Formula  System  Theory  Remark  Result
α-quartz silicon dioxide  C hopping between interstitial positions, charge state 0  hybrid DFT (HSE06)  The r2SCAN search in 72 sites also met a path whose top is at only about 2.5 eV; The elastic band that sets HSE06's barrier passes through a structure 1.8 eV below both its ends  ΔEm for 3D migration 3.41 eV
monoclinic hafnium dioxide  N hopping between interstitial positions, charge state -3  DFT (r2SCAN)  The forms with the most distant displaced atom had only the larger supercell's lighter search, so a lower path is likelier than usual  Em along [0 0 1] 1.30 eV; upper-bound migration energy Em parallel to the (1 0 0) plane 1.68 eV; upper bound for the barrier height of long-range 3-D migration 2.84 eV